Computed values

compound & space group & case & method & lattice constant a [Å] & lattice constant c [Å] & mean distance from the doped site to its 4 nearest neighbours [Å] & change in volume per atom [%] \\
\hline
Ga2InN3 & P3m1, #156 & germanium-on-indium substitution, 1 in 4 & DFT-PBEsol & 3.275 & 8.034 & 1.886 & -2.103 \\